Computed values

Task: estimate the r2SCAN meta-GGA result for wurtzite GaN with Gd on 16.7% of the cation sites ((0001) film at -2% biaxial strain, one quasi-random Ga40Gd8N48 cell) (remark: not checked against measurements).
Answer: basal-plane static dielectric constant at fixed strain 10.55 and clamped static relative permittivity along the c axis 12.20

Task: estimate the rev-vdW-DF2 result for the reaction Cu(hfac)2(g) + 2 [AlCl3]2(g) + 4 H2(g) → CuAl2(s) + 2 Al(hfac)Cl2(g) + 8 HCl(g) (hfac: hexafluoroacetylacetonate) (remark: this method missed its lab check, putting depositions too far uphill).
Answer: reaction energy without zero-point or thermal corrections 5.08 eV, Gibbs free energy of reaction at 200 °C and 1 bar partial pressure of each gas 2.86 eV, Gibbs free energy of reaction at 300 °C and 1 bar partial pressure of each gas 2.40 eV and Gibbs free energy of reaction at 400 °C and 1 bar partial pressure of each gas 1.95 eV

Q: What does r²SCAN ΔSCF give for a Zn atom (neighbours O at 1.91, 1.96, 2.00 and 2.08 Å; nearest metal Zn at 2.89 Å; 2.42 Å from the defect) at an O vacancy (charge +2; the missing O was bonded to 1 In, 1 Ga and 2 Zn; nearest metals In at 2.4 Å, Zn at 2.4 Å, Ga at 2.6 Å, Zn at 3.0 Å and Zn at 3.2 Å) in InGaZnO4 (amorphous, quench rate = 270 K/ps) (remark: not checked against measurements; a learned potential made the glass; without the cell's charged background, about 0.2 eV higher per unit of positive charge)?
A: The Zn 2p core-level shift (CLS) from the mean Zn binding energy in the pristine film is 0.28 eV.

Task: estimate the r²SCAN + Boltzmann transport result for intermetallic Pd3In in Pm-3m (remark: this method missed its lab check).
Answer: resistivity due to electron-phonon scattering at 295 K 9.91 μΩ cm, resistivity due to electron-phonon scattering at 373 K 12.7 μΩ cm and resistivity due to electron-phonon scattering at 673 K 22.8 μΩ cm

Q: What does rev-vdW-DF2 give for the dissociation of Ru(TMM)(CO)* into Ru(CO)* and TMM* on Ru(10-11) (tmm: trimethylenemethane) (remark: this method missed its lab check; no saddle was found on the path)?
A: The barrier along the proposed path, relative to the adsorbed reactant is 0.64 eV.

Task: estimate the r²SCAN+rVV10//rev-vdW-DF2 result for the MoCl(a) → Mo(a) + Cl(a) dissociation step on the Mo(321) facet (remark: the same calculation in rev-vdW-DF2 missed its lab check).
Answer: forward barrier Ea,fwd, referenced to the adsorbed reactant 0.30 eV

Q: What does HSE06 ΔSCF on r²SCAN geometries give for a hydroxyl's O at interstitial H (charge -1; with two electrons trapped on metals) in indium zinc oxide (amorphous, 1 In per 3 Zn) (remark: a learned potential made the glass; most sites may ionize in a larger cell; some sites include a lasting rearrangement of the glass; most sites are probably less stable than at charge +1)?
A: The intersite spread in the chemical shift of the O 1s photoelectron binding energy (1σ, 16 sites) is 0.51 eV.

Q: What does LC-ωPBE-D3(BJ)/SMD//B3LYP-D4 give for aqueous Si–Si hydrolysis of the silicon model cluster SiH2F–SiH3 (extra explicit H2O: 3, medium: pure water, path: associative, not the lowest found) (remark: this method missed its lab check)?
A: The Gibbs free energy barrier at 25 °C (largest rise from the reactants or any preceding minimum) is 108.3 kJ/mol.

Q: What does rev-vdW-DF2 give for a 5-layer stack of WSe2 in AbA BaB CbC BaB AbA stacking (stacking listed bottom to top, anions in uppercase) (remark: not checked against measurements)?
A: The perpendicular separation of neighbouring atomic planes across the gap between layers 1 and 2 from the bottom is 3.176 Å, the perpendicular separation of neighbouring atomic planes across the gap between layers 2 and 3 from the bottom is 3.186 Å, the perpendicular separation of neighbouring atomic planes across the gap between layers 3 and 4 from the bottom is 3.186 Å and the perpendicular separation of neighbouring atomic planes across the gap between layers 4 and 5 from the bottom is 3.176 Å.

Q: What does transition-state theory on optB88-vdW//r²SCAN+rVV10 give for the reaction Ta(NtBu)(NMe2)3 → C10H26N4Ta* + H* (by C-H scission; Ta(NtBu)(NMe2)3 = (tert-butylimido)tris(dimethylamido)tantalum) at a full inhibitor layer of butanethiol (bound by BuSH → C4H9* + S* + ½ H2; 2.7 per nm²) on clean W(110) surface (A = 1.48 nm², P = 10 Pa) (remark: not checked against measurements; with estimated vibrations)?
A: The Arrhenius activation energy of the reaction from the adsorbed state at 250 °C is 0.87 eV, the common logarithm of the forward reaction rate coefficient (per second, from the adsorbed state) at 250 °C is 0.7, the lg(k_rev/s⁻¹), T = 250 °C is 9.4 and the log10 of the reaction probability per surface collision at 250 °C is -8.9.

Task: estimate the r²SCAN+rVV10 result for the reaction Si3H8(g) + H* → SiH3* + Si2H6(g) (exchange with a surface group; the molecule's Si atom gives one of its own H atoms to the leaving group, and takes the surface's) at a surface Si atom that is rebonded to a step on H-terminated Si(001)-(2×1) with rebonded SB steps (4.73 nm² simulation cell) (remark: not checked against measurements; a lower path may exist).
Answer: surface reaction barrier from the adsorbed reactant, E_act 1.94 eV, ETS relative to separated reactants 1.49 eV, reverse barrier from the adsorbed products 2.02 eV and overall activation energy, largest rise from any state to a later one, with desorption included 1.94 eV

Q: What does ωB97X-D3(BJ) give for the reactant complex of the gas-phase protolysis WO2Cl2 + HCOOH → WO2(HCOO)Cl + HCl (singlet)?
A: The r_W–Cl (bond cleaved in the reaction) is 2.27 Å, the W-Cl Mayer bond order (bond broken by the reaction) is 1.08, the r_H–O (bond cleaved in the reaction) is 1.00 Å, the H-O Mayer bond order (bond broken by the reaction) is 0.89, the W-O bond distance (bond that forms during the reaction) is 2.40 Å and the W-O Mayer bond order (bond formed by the reaction) is 0.24.